Simulation summary

With rev-vdW-DF2, we obtain for the reaction of adsorbed TiI2 with adsorbed H to form adsorbed TiI and HI on the Si-terminated (210) surface of TiSi (lattice constants b < c < a) (remark: this method missed its lab check; no saddle, and the path may rise further) an energy of the proposed path's top above the separately adsorbed reactants of 2.31 eV.
Calculations on the reaction Al(CH3)2* + MoCl5* → Al(CH3)2Cl* + MoCl4* on Mo(111) with rev-vdW-DF2 (remark: this method missed its lab check; a lower minimum lies just before the saddle; no saddle was found on the path; further bonds break past the saddle; the top lies below the separated reactants or products) yield an energy of the proposed path's top above the separately adsorbed reactants of -0.16 eV.
Calculations on the reaction TiHCpCl2* + H* → TiCpCl2* + H2* on Al-terminated Al3Ti(110) with rev-vdW-DF2 (remark: this method missed its lab check; no saddle, and the path may rise further) yield an energy of the proposed path's top above the separately adsorbed reactants of 0.79 eV.
Calculations on RhCl(CO)2* + H* -> Rh(CO)2* + HCl* on Rh (111) with optB88-vdW//rev-vdW-DF2 (remark: the same calculation in rev-vdW-DF2 missed its lab check; no saddle, and the path may rise further) yield an energy of the proposed path's top above the separately adsorbed reactants of 1.62 eV.
Calculations on the Ru(0001) surface reaction step Al(CH3)3(s) + RuF5(s) → Al(CH3)3F(s) + RuF4(s), with (s) denoting an adsorbed surface species with r²SCAN+rVV10//rev-vdW-DF2 (remark: the same calculation in rev-vdW-DF2 missed its lab check; a lower path, on which other bonds change too, may exist; no saddle, as the path falls straight to the products; further bonds break past the saddle) yield an energy of the proposed path's top above the separately adsorbed reactants of 0.40 eV.
Calculations on the reaction HCl* + O* → OH* + Cl* on Al-terminated θ-CuAl2(001) with optB88-vdW//rev-vdW-DF2 (remark: the same calculation in rev-vdW-DF2 missed its lab check; no saddle, as the path falls straight to the products; the top lies below the separated reactants or products) yield an energy of the proposed path's top above the separately adsorbed reactants of -0.10 eV.
With optB88-vdW//rev-vdW-DF2, we obtain for the reaction CuI* + Zn* → ZnI* + Cu* on Cu(111) (remark: the same calculation in rev-vdW-DF2 missed its lab check; no saddle, and the path may rise further; the top lies below the separated reactants or products) an energy of the proposed path's top above the separately adsorbed reactants of 0.12 eV.
Calculations on the reaction ScBr2* + H* → ScBr* + HBr* on Al/Sc-terminated Al3Sc(111) with rev-vdW-DF2 (remark: this method missed its lab check; no saddle was found on the path) yield an energy of the proposed path's top above the separately adsorbed reactants of 2.86 eV.
Calculations on the surface reaction H2O(ads) + I(ads) → HI(ads) + OH(ads) on Si-terminated IrSi(011) (lattice parameters b < a < c) with RPBE//rev-vdW-DF2 (remark: a lower minimum lies just before the saddle; probably too high; no saddle, and the path may rise further; the top lies below the separated reactants or products) yield an energy of the proposed path's top above the separately adsorbed reactants of 0.44 eV.
With RPBE//rev-vdW-DF2, we obtain for the elementary step Mo(NH2)Br2* + H* → Mo(NH2)Br* + HBr* on β-Mo2N(001) with mixed Mo/N termination (remark: close to its periodic image, so may depend on the cell's size; no saddle, and the path may rise further) an energy of the proposed path's top above the separately adsorbed reactants of 2.14 eV.
Calculations on RhCl2* + H* → RhCl* + HCl* on Si-terminated RhSi(011) (MnP-type, b < a < c) with RPBE//rev-vdW-DF2 (remark: no saddle was found on the path) yield an energy of the proposed path's top above the separately adsorbed reactants of 0.72 eV.
With rev-vdW-DF2, we obtain for the reaction AlCl* + H* → Al* + HCl* on Ir(111) (remark: this method missed its lab check; no saddle was found on the path) an energy of the proposed path's top above the separately adsorbed reactants of 2.17 eV.
Calculations on the surface reaction NH3(ads) + Cl(ads) → NH2(ads) + HCl(ads) on N/Ti-terminated TiN(100) with optB88-vdW//rev-vdW-DF2 (remark: the same calculation in rev-vdW-DF2 missed its lab check; freeing the products takes more than this barrier; a lower minimum lies just before the saddle; no saddle, and the path may rise further; a reactant or product has no intact minimum) yield an energy of the proposed path's top above the separately adsorbed reactants of 1.96 eV.
Calculations on the reaction Al(C2H5)3* + IrCl(CO)3* → Al(C2H5)3Cl* + Ir(CO)3* on the Al/Ir-terminated IrAl(110) surface with optB88-vdW//rev-vdW-DF2 (remark: the same calculation in rev-vdW-DF2 missed its lab check; a bond is so stretched that an adsorbate may be little more than its pieces; the barrier may be far too high, as the path may not begin at the reactant's lowest pose; no saddle was found on the path) yield an energy of the proposed path's top above the separately adsorbed reactants of 0.53 eV.
Calculations on the reaction CoCl2* + SiH3* → CoCl* + SiH3Cl* on Co(0001) with RPBE//rev-vdW-DF2 (remark: no saddle was found on the path; a reactant or product has no intact minimum) yield an energy of the proposed path's top above the separately adsorbed reactants of 1.07 eV.
Calculations on the elementary step RuCl2(CO)3* + AlCl2* → RuCl(CO)3* + AlCl3* on Al-terminated RuAl(100) with RPBE//rev-vdW-DF2 (remark: no saddle, as the path falls straight to the products) yield an energy of the proposed path's top above the separately adsorbed reactants of 0.27 eV.
With RPBE//rev-vdW-DF2, we obtain for the reaction of adsorbed Ti(CH3)Cl2 with adsorbed AlH3Cl to give adsorbed TiH(CH3)Cl2 and adsorbed AlH2Cl on Al-terminated γ-TiAl(110) (remark: may include the slab's own magnetism; a bond is so stretched that an adsorbate may be little more than its pieces; no saddle, as the path falls straight to the products) an energy of the proposed path's top above the separately adsorbed reactants of 0.25 eV.
With optB88-vdW//rev-vdW-DF2, we obtain for the reaction CoCl* + H* → Co* + HCl* on Al/Co-terminated CoAl(110) (remark: the same calculation in rev-vdW-DF2 missed its lab check; the program warned about an electronic state; no saddle was found on the path; the top lies below the separated reactants or products) an energy of the proposed path's top above the separately adsorbed reactants of 1.92 eV.
With rev-vdW-DF2, we obtain for the reaction HfCl* + H* → Hf* + HCl* on Si-terminated HfSi(210) (axes b < c < a) (remark: this method missed its lab check; freeing the products takes more than this barrier; no saddle, and the path may rise further; a reactant or product has no intact minimum) an energy of the proposed path's top above the separately adsorbed reactants of 2.59 eV.
With optB88-vdW//rev-vdW-DF2, we obtain for the HBr* + O* → OH* + Br* step on the Si-terminated (110) facet of Mo3Si (remark: the same calculation in rev-vdW-DF2 missed its lab check; no saddle was found on the path; the top lies below the separated reactants or products) an energy of the proposed path's top above the separately adsorbed reactants of -0.09 eV.
Calculations on the reaction Al(CH3)2* + RhCl3* → Al(CH3)2Cl* + RhCl2* on Al/Rh-terminated RhAl(110) with RPBE//rev-vdW-DF2 (remark: close to its periodic image, so may depend on the cell's size; no saddle, as the path falls straight to the products; the top lies below the separated reactants or products) yield an energy of the proposed path's top above the separately adsorbed reactants of -0.13 eV.